r2SCAN gives an In atom (neighbours O at 2.06, 2.10, 2.10, 2.18 and 2.21 Å; nearest metal In at 3.17 Å; 4.57 Å from the defect) at an O vacancy (charge +1; the missing O was bonded to 2 In and 1 Ga; nearest metals In at 1.9 Å, In at 2.0 Å, Ga at 2.6 Å, Ga at 2.7 Å and In at 3.5 Å) in glassy InGaZnO₄ (remark: not checked against measurements; a learned potential made the glass; this method's Ga and In couplings were 30 to 70% too small in two measured radicals; the isotropic part lacks core polarization) an isotropic part of the ¹¹⁵In hyperfine tensor of 31.0 MHz, a smallest-magnitude principal value of the ¹¹⁵In hyperfine tensor of 30.2 MHz, a principal ¹¹⁵In hyperfine coupling constant of intermediate magnitude of 30.4 MHz and a ¹¹⁵In HFCC (largest-magnitude principal component) of 32.3 MHz.